Calculated properties

compound & space group & case & method & remark & formation energy [eV/atom] & experimental value \\
\hline
Co₂Pt₃Cu₂ & R3m, no. 160 & - & PET-OMat-S (machine-learned potential) & - & -0.01 & - \\
MgPb₃SnTe₅ & R-3m, no. 166 & R3m atomic arrangement with 14% mixed pairs & PBEsol & - & -0.43 & - \\
CsICl₆ & R-3, no. 148 & - & PBEsol & - & -0.77 & - \\
MgHg₅Se₆ & R3, no. 146 & - & LDA & doubtful: it includes the strain energy of another functional's geometry & -0.38 & - \\
AuIn₃P₂Te₂ & P-4m2, no. 115 & - & PBEsol & - & -0.16 & - \\
WNi₂Si₂ & I4/mmm, no. 139 & - & RPA@r²SCAN & - & -0.11 & - \\
ZrMoSiC3 & P3m1 & - & SCAN & doubtful: it includes the strain energy of another functional's geometry & 0.08 & - \\
HfFePtSi2 & I-4m2 & - & RPA@r²SCAN & doubtful: it includes the strain energy of another functional's geometry & -0.61 & - \\
Y4SnSbS2 & P2/m & - & HSE06 & - & -1.62 & - \\
AmP & R-3m, no. 166 & - & r²SCAN & not the ground state & -1.33 & - \\
VO & R-3m & started as C2/m & RPA@r²SCAN & - & -1.81 & VO (Fm-3m): formation enthalpy -440 kJ/mol, or -2.3 eV/atom (298 K) \\
double perovskite Sr₂CoNbO₆ & Fm-3m, no. 225 & - & LDA & doubtful: it includes the strain energy of another functional's geometry & -2.95 & - \\
Ta₄Pt₅Pd & P4/mmm, no. 123 & - & LDA & doubtful: it includes the strain energy of another functional's geometry & -0.58 & - \\
MgTl₂P₂ & P6₃/mmc, no. 194 & - & AM05 & - & -0.01 & - \\
CoNi₇ & P-6m2, no. 187 & - & r²SCAN & - & 0.04 & - \\
Ta₃WSi₂C₆ & P3m1, no. 156 & - & r²SCAN+rVV10 & doubtful: it includes the strain energy of another functional's geometry & 0.06 & - \\
β-KrF₂ & - & - & r²SCAN & doubtful: it includes the strain energy of another functional's geometry & -0.05 & KrF2 (solid): formation enthalpy 15.5 kJ/mol (298 K) \\
Cd₄ZnSe₅ & R-3m, no. 166 & - & BEEF-vdW & doubtful: it includes the strain energy of another functional's geometry & -0.45 & - \\
WNbSi₃C₅ & P3m1, no. 156 & - & r²SCAN & - & 0.05 & - \\
MnNiGe & P6₃/mmc, no. 194 & - & SevenNet-l3i5 (machine-learned potential) & - & -0.27 & - \\
Sc₃Ag₃VS₈ & R-3m, no. 166 & - & PBEsol & - & -1.11 & - \\
Mg₅CdS₂Se₄ & P1, no. 1 & - & r²SCAN & - & -1.40 & - \\
In₂Cu₂Sn₃ & I4/mmm, no. 139 & - & PET-OMat-S (machine-learned potential) & - & 0.10 & - \\
NpCo₂Ge₂ & I4/mmm, no. 139 & - & r²SCAN & doubtful: the cell isn't fully relaxed & -0.39 & - \\
Zr6N6TeS2 & P-31m & - & mBEEF & - & -1.76 & - \\
BaVH₆ & R-3, no. 148 & - & GAM & doubtful & 0.26 & - \\
Sn4S3SeTe4 & P3m1 & - & r²SCAN+rVV10 & - & -0.06 & - \\
V2Re2C3 & C2/m & - & mBEEF & doubtful: it includes the strain energy of another functional's geometry & -0.06 & - \\
Sn5Ge3O8 & P4mm & P4mm order with 50% unlike pairs & LDA & doubtful: it includes the strain energy of another functional's geometry & -1.45 & - \\
RuCoSi & P4/nmm, no. 129 & - & SevenNet-l3i5 (machine-learned potential) & - & -0.41 & - \\
Cs₂TaSBr₅ & I4mm, no. 107 & - & PBEsol & - & -1.48 & - \\
Ti₄ZrC₄ & I4/m, no. 87 & - & N12 & - & -0.78 & - \\